{"formula": "CrHfF6", "sg": "I4/mmm", "xc": "r²SCAN+U", "maximum local magnetic moment [Bohr magnetons]": 3.17, "saturation magnetisation μ_0M_s [T]": 0.00, "magnetic energy difference ΔE = E_other − EFM (lowest-energy other order) [meV per magnetic atom]": -1}